Simulation summary

| formula | space group | system | functional | remark | result |
|---|---|---|---|---|---|
| Sn2S3Se | Pmn21 | - | rVV10 | - | formation enthalpy -0.44 eV/atom |
| trigonal TiAlSi | P3₂12 | - | rSCAN | - | cell volume per atom 15.2 Å³ per atom |
| trigonal Zn₂C | P3̄m1 | - | DFT-HSE06 | - | calculated E_gap 0.00 eV |
| Zn3AgCu2 | P4/mmm | - | PET-OMAD-S (machine-learned potential) | - | wavenumber of the lowest-lying optical phonon at the Brillouin zone centre (negative if imaginary) 84.52 1/cm |
| ScTaO4 | I-4m2 | -1.5% uniaxial strain along [001] | OFR2 | - | calculated minimum vertical band gap 3.045 eV |
| tetragonal AcZn₂VN₄ | I4̄2m | +2% uniaxial deformation along [001] | DFT-PBEsol | - | εs 22.9 |
| cubic Mn₂CoGe | F4̄3m | biaxially strained by -3% in the (001) plane | PBEsol+DMFT | - | largest local d moment surviving at long times in the paramagnet 3.309 Bohr magnetons; largest instantaneous d-electron local moment 3.517 Bohr magnetons |
| tetragonal Cs₂SbOF₅ | I4mm | lattice fixed to that of Cs₂BiOF₅ | evGW0@r²SCAN | - | calculated minimum vertical band gap 7.256 eV |
| hexagonal RaO | P6₃/mmc | - | DFT-HSE06 | - | calculated E_gap 3.33 eV |
| monoclinic Tl₃OCl | C2/m | - | rVV10 | without LO-TO splitting | maximum zone-center phonon frequency (no LO-TO splitting) 256 1/cm |
| rhombohedral In₇P₂As₂Sb₃ | R3m | +2.4% uniaxial deformation along [0001] | DFT-PBEsol | - | wavenumber of the lowest-lying optical phonon at the Brillouin zone centre (negative if imaginary) 21.73 1/cm |
| rhombohedral TlGaF₆ | R3̄ | - | r²SCAN+D3(BJ)-ATM | - | wavenumber of the lowest-lying optical phonon at the Brillouin zone centre (negative if imaginary) 119.1 1/cm; mean electronic dielectric constant ε∞ 2.571; orientationally averaged refractive index in the long-wavelength limit 1.603; birefringence (ne − no) 0.023 |
| rhombohedral BaMgTl₂Cl₆ | R3̄ | lattice fixed to that of SrMgTl₂Cl₆ | DFT-r2SCAN | - | εs 10.9 |
| monoclinic CsRbTlInO₄ | P2/m | - | DFT-r2SCAN | - | wavenumber of the lowest-lying optical phonon at the Brillouin zone centre (negative if imaginary) 60.86 1/cm; mean electronic dielectric constant ε∞ 4.423; orientationally averaged refractive index in the long-wavelength limit 2.103 |
| tetragonal Ru₄Zn₂SnGe | P4/mmm | lattice fixed to that of Ru₄Zn₂GaGe | DFT-r2SCAN | - | mean distance to the closest neighbouring atom 2.569 Å; ⟨dNN⟩ (Sn site, 8-fold coordination) 2.635 Å |
| trigonal CaSr₅As₄ | P3̄m1 | - | HSEsol | - | calculated minimum vertical band gap 1.312 eV |